Calculated properties

PET-OMAD-S (machine-learned potential) run on WTeO6 (R-3), Mo substituting for W, under +1% of biaxial strain in the (0001) plane (on the ordered crystal's own axes), 1 in 4 finished: substitutional energy = 1.01 eV
DFT (r2SCAN) run on Mg2ZrO4 (Imma), substitutional titanium on the zirconium site, 1 out of 4 (remark: doubtful: it includes the strain energy of another functional's geometry) finished: substitutional energy = 0.76 eV
PET-OMat-S (machine-learned potential) run on famatinite Cu3SbS4 (I-42m), W substituting for Sb, 1 in 4 finished: substitutional energy = -0.65 eV
DFT (PBE) run on TiNiCu (I4mm), substitutional iron on the nickel site, 1 out of 9 (remark: doubtful: it includes the strain energy of another functional's geometry) finished: substitutional energy = 0.84 eV
DFT (PBEsol) run on ordered In0.25Ga0.25Al0.5N (Pm), substitutional tin on the gallium site, 1 out of 4 finished: substitutional energy = 2.40 eV
PET-OMat-S (machine-learned potential) run on ZrSnSe4 (P2/m), substitutional tellurium on the selenium site (next to 2 Sn and 1 Zr), 1 out of 16 (remark: doubtful: it includes the strain energy of another functional's geometry) finished: substitutional energy = 0.45 eV
WC run on InGa5N6 (P3m1), substitutional arsenic on the nitrogen site (site 1 of 6), 1 out of 18 (remark: doubtful: it includes the strain energy of another functional's geometry) finished: substitutional energy = 2.76 eV
DFT (PBEsol) run on trigonal Te, substitutional bismuth, 1 out of 27 (remark: doubtful) finished: substitutional energy = -0.23 eV
DFT (PBE) run on ordered Ge1.5Si1.5N4 (P-6), substitutional indium on the silicon site, 1 out of 6 (remark: doubtful: it includes the strain energy of another functional's geometry) finished: substitutional energy = 5.35 eV
DFT (PBE) run on Ti2HfCN2 (P-3m1), substitutional vanadium on the titanium site, 1 out of 8 (remark: doubtful: it includes the strain energy of another functional's geometry) finished: substitutional energy = 1.26 eV
PET-OMat-S (machine-learned potential) run on ordered Si0.5Ge0.25Sn0.25 (Pmm2), substitutional vanadium on the silicon site (next to 2 Si and 2 Sn), 1-in-16 doping, with -2.4% equibiaxial strain parallel to (001), a {001} plane of the underlying tetragonal lattice finished: substitutional energy = 2.03 eV
PET-OMat-S (machine-learned potential) run on NbMoSe4 (P-6m2), substitutional bismuth on the molybdenum site, 1 out of 4 (remark: doubtful: it includes the strain energy of another functional's geometry) finished: substitutional energy = 4.04 eV
DFT (PBEsol) run on ordered AlSb0.5As0.5 (P-4m2), substitutional phosphorus on the arsenic site, 1 out of 8 (remark: doubtful) finished: substitutional energy = -0.15 eV
DFT (PBEsol) run on Sc2GaN3 (P-3m1), Al substituting for Ga, 1 in 4 finished: substitutional energy = -2.15 eV
PBE+D3(BJ) run on ordered W0.5Mo0.5Se2 (P-6m2), substitutional chlorine on the selenium site (next to 3 Mo), doped at 1 in 16, biaxially strained by -1.6% in the (0001) plane finished: substitutional energy = 0.70 eV
DFT (r2SCAN) run on ordered LiTa0.5Nb0.5O3 (R3), substitutional cadmium on the lithium site (site 2 of 2), 1 out of 8 (remark: doubtful: it includes the strain energy of another functional's geometry) finished: substitutional energy = 3.86 eV